First-principles data

monoclinic Cr3Se4
functional: PET-OMat-S (machine-learned potential)
volume: 20.1 A^3/atom

trigonal copper indium gallium oxide (Cu2InGaO4) [P-3m1, no. 164]
functional: DFT (PBE)
remark: without LO-TO splitting
highest phonon wavenumber at q = 0 (without LO–TO splitting): 692 cm⁻¹